DFT results

indium gallium zinc oxide (InGaZnO4) [P2/m, monoclinic], substitutional S on the O site, cation-ordered structure, O site coordinated by 1 Ga + 3 In, average distance 2.15 Å, total magnetic moment 0 μB for q = +6 and 1 μB for q = +5, metastable configuration for q = +6 by HSE06 (remark: it has rearranged away from the named sites; the same atoms are lower as another defect; one charge is never the lowest (negative U); an unsure charge correction; such values missed their lab check) → reorganisation energy λ for q = +6, starting at the q = +5 equilibrium geometry 2.16 eV, Huang–Rhys factor on the q = +6 potential energy surface, starting from the q = +5 structure 62, effective phonon energy ħΩ in charge state +6, along the +6/+5 configuration coordinate 32 meV, effective phonon energy ħΩ in charge state +5, along the +6/+5 configuration coordinate 26 meV
Cl-terminated Ge(111) (one Cl per top-layer Ge atom), surface Ge atom (bonded to 4 Ge; 2.9 Å below the surface's top heavy atom; one of 9 alike) by r2SCAN on r2SCAN+rVV10 geometries → net Bader charge of the germanium atom in the ground state -0.01 e, final-state partial charge on Ge from Bader analysis, including the charge of the core hole -0.36 e
bare Pt(111), reaction Hf(MeCp)2Me2 → Hf(MeCp)Me2* + MeCp* (Hf(MeCp)2Me2 = dimethylbis(methylcyclopentadienyl)hafnium), 1.07 nm² cell by RPBE//r2SCAN+rVV10 (remark: not checked against measurements; its electronic state is in doubt) → energy of the adsorbed products relative to the separated reactants, with surface annealing -0.07 eV
the reaction CH3C(CH2)CH3* → CH3C(CH)CH3* + H* on Mo(110) by harmonic transition-state theory on optB88-vdW//rev-vdW-DF2 (remark: the same calculation in rev-vdW-DF2 missed its lab check on barriers) → 200 °C forward rate constant, log10(k/s⁻¹) 8.7, 300 °C forward rate constant, log10(k/s⁻¹) 9.5, 400 °C forward rate constant, log10(k/s⁻¹) 10.1, log10(k_rev/s⁻¹) at 300 °C, per site at unit coverages 5.3, log10 of the reactive sticking probability at 300 °C 0.0
rock salt Al0.75Sc0.25N with Zn on 2.08% of the cation sites and O on 2.08% of the anion sites, stress-free, one quasi-random Al35Sc12ZnN47O cell by r2SCAN+rVV10 → effective coordination number of N 5.8, mean bond length of nitrogen atoms 2.075 Å, effective coordination number of O 5.6, mean bond length of oxygen atoms 2.144 Å
Si0.5Ge0.5(100)-(2×1) with the dangling bond of every dimer atom saturated by one H, surface Ge atom (bonded to H and 2 Ge, and to Si of the adsorbate; 0.1 Å above the adsorbate-free surface's top heavy atom) beside reacted SiH2 (inserted into a surface Ge-Si bond), coverage = 0.82/nm2 by r2SCAN ΔSCF on r2SCAN+rVV10 geometries (remark: its lab check passed, but had no case like this; one random arrangement of the alloy; a 3p hole stands in for the 3d one; other products may be lower) → Ge 3d5/2 core-level binding energy (CLBE, from the surface's pre-adsorption vacuum level, aligned to one measured peak) 33.89 eV, ΔE_B(Ge 3d5/2) relative to the substrate line 0.26 eV, ΔBE_initial(Ge 3d5/2) vs. substrate peak 0.00 eV, relaxation contribution to the Ge 3d5/2 chemical shift with respect to the substrate peak 0.26 eV
reaction of HCl with InCl2(H2O)–PH2 (model compound for InP) that cleaves the In–P linkage in aqueous solution, route starting with metal binding of the new group, in 1 M pre-associated etchant with 3 extra explicit solvent waters by LC-ωPBE-D3(BJ)/SMD//B3LYP-D4 (remark: this method missed its lab check; includes the metal's uptake of water; the metal may hold too few waters) → ΔG of the reactant complex vs. separated reactants (25 °C) 15.7 kJ/mol, free energy of the In–Cl bond-forming transition state TS1 relative to the isolated reactants at 25 °C 25.7 kJ/mol, free energy of intermediate 1 (bond not yet cleaved, new ligand other than water bound to the metal) at 25 °C with respect to the separated reactants -18.3 kJ/mol, Gibbs free energy of the second transition state (H transfer) relative to the separated reactants at 25 °C 16.8 kJ/mol, relative free energy of the bond-intact second intermediate bearing a new non-aqua ligand on the metal (25 °C, sum of isolated reactants set to zero) -38.8 kJ/mol, Gibbs free energy of TS3 (In-P bond cleavage) relative to the separated reactants at 25 °C -18.1 kJ/mol
the aqueous oxidation of the Si-Si bond of SiH2(SiH3)-SiH3 (a cluster model of silicon) by Br2, 3 further explicit waters, etchant at 1 mol/L, one-step oxidation by r2SCAN-D4/SMD//B3LYP-D4 (remark: this method missed its lab check) → ΔG of the reactant complex vs. separated reactants (25 °C) 32.8 kJ/mol, Gibbs energy of the transition state relative to the separated reactants (Si-Br forms, Si-O forms, Si-Si breaks and Br-Br breaks, 25 °C) 51.8 kJ/mol, ΔG of the product complex vs. separated reactants (25 °C) -270.6 kJ/mol
a 2-atom Ru cluster on bare IrO2(110), lowest form found, unreacted with the surface by r2SCAN+rVV10 (remark: this method missed its lab check; the thin slab distorts) → E_form per atom (vs. bulk metal) 1.60 eV, E_b = (E_slab + n E_atom − E_cluster/slab)/n 5.07 eV
gaseous (di-sec-butylamino)silane (SiH3(NsBu2)), N atom (bonded to 2 C and Si), free gas-phase molecule by PBEsol ΔSCF on r2SCAN+rVV10 geometries → E_B(N 1s) (E_vac = 0, calibrated to one experimental line) 403.73 eV, ΔBE(N 1s) vs. gas-phase NH3 (reference N bonded to 3 H) -1.78 eV
bare AlN(10-10), surface Al atom (bonded to 3 N, and to C of the adsorbate; 0.2 Å above the adsorbate-free surface's top heavy atom) beside reacted SiMe4 (split into C3H9Si (on Al and N) and CH3 (on Al)), coverage 1.08 per nm² by PBEsol ΔSCF on r2SCAN+rVV10 geometries (remark: its lab check passed, but had no case like this; other products may be lower) → ΔE_B(Al 2p3/2) relative to the substrate line 0.30 eV
surface reaction CH3N_ads → CH2N_ads + H_ads on C54-type TiSi2(131) terminated by both Si and Ti atoms (axis convention a < b < c) by harmonic transition-state theory on r2SCAN+rVV10//rev-vdW-DF2 (remark: the same calculation in rev-vdW-DF2 missed its lab check on barriers) → 200 °C forward rate constant, log10(k/s⁻¹) 4.8, 300 °C forward rate constant, log10(k/s⁻¹) 6.1, 400 °C forward rate constant, log10(k/s⁻¹) 7.1, log10(k_rev/s⁻¹) at 300 °C, per site at unit coverages 8.9
Al(hfac)(CH3) adsorbed on Rh(111), hfac: hexafluoroacetylacetonate by r2SCAN+rVV10//rev-vdW-DF2 (remark: the same calculation in rev-vdW-DF2 missed its lab check; the slab's lower magnetic state isn't used) → formation energy (reference states: Al(s), CH4(g), H2O(g), HF(g), H2(g)) 5.93 eV
germanium substituting for indium together with added hydrogen near the amorphous Al2O3/amorphous In3GaZn2O8 interface, at a depth of 2.3 Å in amorphous In3GaZn2O8 from interface 1 by r2SCAN (remark: one site in one model; not checked against measurements) → reaction energy of passivation with H2 as the atomic reservoir, E_F at midgap of amorphous In3GaZn2O8 (negative if exothermic) -1.88 eV
4H-SiC [P63mc], Fe on Si's site, 4H polytype, charge 0, spin 2, on the hexagonal site of Si, about Cs symmetry by PBEsol on HSE06 geometries → summed spin population Σρ(C) 0.59 electrons, summed spin population Σρ(Fe) 3.07 electrons, summed spin population Σρ(Si) 0.34 electrons
near-interfacial Si DB (back bonds to 2 O and 1 Si) in the SiO2/Si0.75Ge0.25(110) structure with Si0.75Ge0.25 constrained in-plane to the Si lattice, 1.4 Å into the amorphous SiO2 from interface 1, total charge 0, reaction: Si-H → H in one of that atom's back bonds by r2SCAN + harmonic transition-state theory (remark: one path at one site in one model; the bonds that change differ from those named; a lower spin state wasn't relaxed; only H's modes are counted; no tunnelling; the same calculation in HSE06 missed its lab check) → KIE (k_H/k_D) of the forward reaction at 125 °C 1.8, KIE (k_H/k_D) of the forward reaction at 400 °C 1.6, H/D KIE for the reverse step at 125 °C 1.5, H/D KIE for the reverse step at 400 °C 1.5
amorphous GaZnO_x (Ga/Zn = 1/5), Zn atom (bonded to 4 O; 3.99 Å from the defect) at an O vacancy (charge +2; the missing O was bonded to 4 Zn; nearest metals Zn at 2.3 Å, Zn at 2.7 Å, Zn at 2.8 Å, Zn at 3.4 Å and Zn at 3.7 Å) by r2SCAN (remark: not checked against measurements; a learned potential made the glass; without the cell's charged background, about 0.2 eV higher per unit of positive charge; with the core hole its sign may differ) → initial-state Zn 1s core-level shift (CLS) from the mean Zn binding energy in the defect-free film -0.05 eV, defect-induced initial-state shift in the Zn 1s binding energy of the same atom -0.22 eV
amorphous GaZnO_x (Ga/Zn = 1/1), Ga atom (bonded to 4 O; 2.55 Å from the defect) at interstitial H (charge -1; as a hydroxyl; nearest metals Zn at 2.5 Å, Ga at 2.6 Å, Zn at 2.6 Å, Zn at 2.6 Å and Zn at 2.6 Å) by r2SCAN (remark: not checked against measurements; a learned potential made the glass; it may ionize in a larger cell; metals trap two of the electrons, and in HSE06 such forms are almost never as stable as charge +1; includes a lasting rearrangement of the glass; without the cell's charged background, about 0.2 eV higher per unit of positive charge; with the core hole its sign may differ) → initial-state Ga 1s core-level shift (CLS) from the mean Ga binding energy in the defect-free film 0.34 eV, defect-induced initial-state shift in the Ga 1s binding energy of the same atom 0.16 eV
amorphous TiO2 with 4.1 OH per nm², reaction Ru(tmm)(CO)3 → Ru(tmm)(CO)2* + CO (Ru(tmm)(CO)3 = tricarbonyl(trimethylenemethane)ruthenium) at a full inhibitor layer of trimethoxy(propyl)silane (bound by Si(nPr)(OMe)3 + H* → SiC5H13O2* + CH4O; 2.0 per nm²), less one molecule per cell,, 1.46 nm² cell by rev-vdW-DF2//r2SCAN+rVV10 (remark: not checked against measurements; an unconfirmed saddle; one patch of a glass that a learned potential made) → transition-state level, with the zero of energy at the separated reactants 1.37 eV, activation barrier relative to the adsorbed state 2.04 eV, TS energy on the inhibited surface relative to that on the uninhibited surface, each at its best site 0.31 eV
gaseous bis(1-dimethylamino-2-methyl-2-propoxo)nickel (Ni(dmamp)2), C atom (bonded to 3 H and N; one of 4 alike), free gas-phase molecule by RPBE ΔSCF on r2SCAN+rVV10 geometries (remark: its lab check passed, but lacked some of these elements) → E_B(C 1s) (E_vac = 0, calibrated to one experimental line) 290.92 eV, ΔBE(C 1s) vs. gas-phase CH4 (reference C bonded to 4 H) 0.08 eV
SiI3N(C(CH3)(NCH3))(CH3) adsorbed on Ni-terminated δ-Ni2Si(100) (axes b < a < c) by RPBE//rev-vdW-DF2 (remark: the same calculation in rev-vdW-DF2 missed its lab check; a lower, chelated state may have been missed; some starts fell apart, so it may be short-lived) → adsorption energy E_ads (negative = bound) -0.16 eV, E_f vs. CH4(g), NH3(g), SiH4(g), HI(g) and H2(g) 3.14 eV
the gas-phase dissociative ionization e⁻ + Mg(CF3)2 → Mg(CF3) + CF3⁺ + 2 e⁻ by B2GP-PLYP-D3(BJ)//ωB97X-D3(BJ) (remark: not checked against measurements) → thermochemical threshold at 0 K 11.75 eV
TiO2 (rutile), coherent (100) epilayer on MoO2 substrate, SG C2, ideal rutile crystal axes by r2SCAN+rVV10 (remark: not checked against measurements; undoped rutile TiO2 comes out much too soft) → average polar displacement of Ti along a 0.000 Å, average Ti polar off-centering along b 0.000 Å, mean Ti polar displacement along the c axis 0.001 Å, ionic polarisation (point-charge model, formal valences) 0.2 μC cm⁻²
gaseous WO2Br, name: bromodioxotungsten by ωB97X-D3(BJ) → zero-point energy E_ZP 0.183 eV
a-In–Ga–Zn–O with cation ratio In:Ga:Zn = 10:1:1, O atom (neighbours Zn at 2.02 Å (which has 5 O), In at 2.12 Å (5 O), In at 2.19 Å (6 O), In at 2.23 Å (6 O); 2.54 Å from the defect) at an O vacancy (charge 0; the missing O was bonded to 4 In; nearest metals In at 1.7 Å, In at 2.3 Å, In at 2.6 Å, In at 2.7 Å and Ga at 3.4 Å), smeared by 1 eV, energy axis anchored to the peak position measured for ZnO by r2SCAN with half a core hole (remark: not checked against measurements; a learned potential made the glass; it may ionize in a larger cell) → O K-edge absorption intensity at the top of peak 1 of 2 (as a cross section) 1.03 Mb, O K-edge absorption cross section at the 2nd of 2 peaks 0.81 Mb
corundum-type Ga2O3, substitutional Mn on the Ga site, each chemical potential set to the energy per atom of the pure element by HSE06 (remark: a hybrid suits this metal reservoir poorly; not checked against measurements) → defect formation energy with E_F halfway between the VBM and CBM -0.16 eV, lowest-formation-energy charge state at midgap 1 e, defect formation energy at the valence band maximum (q = +1) -2.48 eV, defect formation energy at the valence band maximum (q = 0) -0.03 eV, defect formation energy at the valence band maximum (q = -1) 3.34 eV
rutile GeO2, substitutional As on the O site by HSE06 (remark: not checked against measurements) → ZPL (h⁺ capture at q = -1) 3.48 eV, d_FC (hole capture, initial charge state -1) 0.99 eV, mean phonon energy ħω for hole capture at q = -1 62 meV, S (Huang–Rhys, lower bound) for h⁺ capture at q = -1 15.9, classical activation barrier to radiationless hole capture at a centre of charge -1 1.57 eV, free-to-bound emission peak (radiative hole capture, initial q = -1) 2.49 eV
low-k organosilicate glass (SiCOH) with a 1:3 CH3:Si ratio (Si30C10O55H30 supercell), one NH3 molecule, transition state with closest guest–host pair H···O at 1.85 Å, in one cell's bottleneck centred 2.13 Å from the nearest atom of the glass without the guest by r2SCAN+rVV10 (remark: the glass is a bond-switching model; what the saddle joins is unconfirmed; a lower path may be missing; the top is approximate, as no saddle converged) → 7th highest harmonic eigenfrequency of the guest with the glass immobilised 380 1/cm, 8th highest harmonic eigenfrequency of the guest with the glass immobilised 340 1/cm, 9th highest harmonic eigenfrequency of the guest with the glass immobilised 300 1/cm, 10th highest harmonic eigenfrequency of the guest with the glass immobilised 240 1/cm, 11th highest harmonic eigenfrequency of the guest with the glass immobilised 160 1/cm
wz-Al0.67Sc0.33N with a cation-site La concentration of 16.7%, biaxially strained (+2%) (0001) film, single Al24Sc16La8N48 SQS, coherent polarization reversal through the layered hexagonal phase by PBEsol (remark: not checked against measurements) → polarization switching barrier 142.7 meV per formula unit, reaction energy of polarization switching, E_final − E_initial, without dopant rearrangement 6.4 meV per formula unit, ½ΔP on switching, c-axis component 80.6 μC cm⁻²
otherwise clean silicon (001)-(2×1) surface, reaction SiH2CH3* → SiH(CH3)* + H* (decomposition of an adsorbed fragment; the group's H moves to a surface Si atom that is bonded to its site, and its Si atom bonds to a surface Si atom that is bonded to its site) at neighbouring atoms of two dimers in one row (Si-SiH2CH3 and Si-H), 2.36 nm² surface cell by rev-vdW-DF2//r2SCAN+rVV10 (remark: not checked against measurements; a bare dimer is flat rather than buckled in some state; a structure isn't fully relaxed; its electronic state is in doubt) → reaction energy to the product, at the best site found -0.63 eV
gaseous MnOCl⁺, rearranged, cation of: chlorooxomanganese by ωB97M-V//ωB97X-D3(BJ) (remark: a ground state's spin is unsure) → spin multiplicity of the ground state 6
Au-Al compound AuAl2 [Fm-3m, cubic], interstitial O by LAK + defect scattering theory (remark: not checked against measurements; spin-orbit coupling would change it) → specific residual resistivity (dilute limit) 12.1 μΩ cm per at.%